r2SCAN meta-GGA predicts that ZrCu4Al (F-43m) has a magnetic moment of 0.0 μ_B/atom. r²SCANh predicts that orthorhombic AgBiCu₂₃As₇S₃₂ (Cmm2) has a magnetic moment of 0.0 μ_B/atom. HSE06 hybrid DFT gives monoclinic Cs₈Pb₇SnO₁₂ (P2₁/m) a magnetic moment of 0.0 μ_B/atom. r2SCAN meta-GGA predicts that triclinic Ta₄₈CrSi₁₅ (P1) (remark: the magnetic order is undecided) has a magnetic moment of 0.0 μ_B/atom. r²SCAN+rVV10 predicts that orthorhombic CsZr₁₂Si₁₂Te₈Se₄Br (Cmmm) has a magnetic moment of 0.0 μ_B/atom. r2SCAN meta-GGA gives Rh4IrCd2SiB2 (P4/mbm) a magnetic moment of 0.0 μ_B/atom. DFT (PBEsol) predicts that Ni3GaSi5 (Imm2) has a magnetic moment of 0.0 μ_B/atom. r²SCAN+rVV10 predicts that monoclinic Ra₅Sb₄Te₃ (C2/m) has a magnetic moment of 0.0 μ_B/atom. r2SCAN meta-GGA gives LiAlSiO4 (I-4) a magnetic moment of 0.0 μ_B/atom. r2SCAN meta-GGA gives tetragonal Pt₄Be (I4/m) a magnetic moment of 0.0 μ_B/atom. r2SCAN meta-GGA gives hexagonal ZrPtGe (P-62m) a magnetic moment of 0.0 μ_B/atom. r²SCAN+rVV10 predicts that cubic BiZn₆IO₁₂ (Pa-3) has a magnetic moment of 0.0 μ_B/atom. r2SCAN meta-GGA gives Al5GeP4 (R3m) a magnetic moment of 0.0 μ_B/atom. r2SCAN meta-GGA gives cubic Ru₂HfGa (Fm-3m) a magnetic moment of 0.0 μ_B/atom. r²SCAN+rVV10 predicts that trigonal KPt₃In₅Ga (P-3m1) has a magnetic moment of 0.0 μ_B/atom. r²SCAN+rVV10 predicts that trigonal Sr₃Th₆Sn₂Bi₃Sb₄ (P31m) has a magnetic moment of 0.0 μ_B/atom. r²SCAN+D4 gives tetragonal LaCuI₄ (P4/nbm) a magnetic moment of 0.0 μ_B/atom. r2SCAN meta-GGA predicts that tetragonal Sr₄Ga₂HfWO₁₂ (P4/m) has a magnetic moment of 0.0 μ_B/atom. r²SCAN+rVV10 gives monoclinic K₂ZnZrSe₃S (Pm) a magnetic moment of 0.0 μ_B/atom. r2SCAN meta-GGA predicts that orthorhombic WPt₂ (Immm) has a magnetic moment of 0.0 μ_B/atom. r²SCAN+rVV10 gives InSn2Bi (I-42d) a magnetic moment of 0.0 μ_B/atom. r2SCAN meta-GGA predicts that Sc4O5 (I4/m) has a magnetic moment of 0.0 μ_B/atom. r2SCAN meta-GGA gives cubic Sc₆V₂₆C₂₇ (Pm-3m) (remark: the magnetic order is undecided) a magnetic moment of 0.0 μ_B/atom. r2SCAN meta-GGA predicts that trigonal Ta₁₄TlGa₃SnC₁₀ (P3m1) has a magnetic moment of 0.0 μ_B/atom. r2SCAN meta-GGA predicts that hexagonal Zr₄O (P6₃/mmc) has a magnetic moment of 0.0 μ_B/atom. r2SCAN meta-GGA gives α-BaB₂O₄ a magnetic moment of 0.0 μ_B/atom. r2SCAN meta-GGA predicts that RbAgZrS3 (Cmcm) has a magnetic moment of 0.0 μ_B/atom. r2SCAN meta-GGA predicts that tetragonal TaCoNi₂ (I4/mmm) has a magnetic moment of 0.0 μ_B/atom. r2SCAN meta-GGA gives tetragonal Zn₃BeAl₈O₁₆ (I-42d) a magnetic moment of 0.0 μ_B/atom. r²SCAN+rVV10 gives monoclinic ordered Ba₀.₂Ca₀.₈Te (C2/m) a magnetic moment of 0.0 μ_B/atom. r²SCAN+rVV10 gives orthorhombic ZnInSbTe (Pmn2₁) a magnetic moment of 0.0 μ_B/atom. r2SCAN meta-GGA predicts that Li3VO4 (I-42m) has a magnetic moment of 0.0 μ_B/atom.